HSE06 predicts that C on O's site next to Hf on Zr's site in monoclinic ZrO2 in P21/c (charge -1, spin 1/2, on the O site with 4 Zr at a mean 2.21 Å, about C1 symmetry, nucleus: Zr with 6 O at 2.06 to 2.33 Å and 1 C at 2.19 Å, 2.19 Å from the atom with the most spin) (remark: this charge is never the stable one) has a f-projected spin magnetization within the atom's PAW sphere of 0.001 electrons.